First-principles data

[MACE-MPA-0 (machine-learned potential)] Cu4SnP10 [R3m], Se_P (site 1 of 4), 1 out of 20: substitution energy = 0.44 eV
[DFT (PBEsol)] VMoN2 [P63/mmc], W substituting for V, 1 in 8 (remark: doubtful: it includes the strain energy of another functional's geometry): substitution energy = 1.58 eV
[PBE+D3] ordered In0.5Ga0.5S0.25Se0.75 [P3m1], Sn_Ga (next to 1 Ga and 3 Se), 1 out of 8 (remark: doubtful: it includes the strain energy of another functional's geometry): substitution energy = 1.30 eV
[DFT (LDA)] Al2B3As5 [Cm], C substituting for As (site 4 of 5), 1 in 15: substitution energy = 2.19 eV
[DFT (PBEsol)] ordered In0.5Ga0.5Te [R-3m], Ni_In, 1 out of 7: substitution energy = 0.65 eV
[DFT (PBEsol)] Sc5InN6 [C2/m], Si substituting for N (next to 1 In and 5 Sc), 1 in 12: substitution energy = 6.39 eV
[MACE-MPA-0+D3(BJ) (machine-learned potential)] W2Mo2S7Se [P3m1], Bi substituting for Se, 1 in 4: substitution energy = 1.61 eV
[r²SCAN+D3(BJ)] trigonal Se [P3221], I_Se, 1 out of 27: substitution energy = 0.85 eV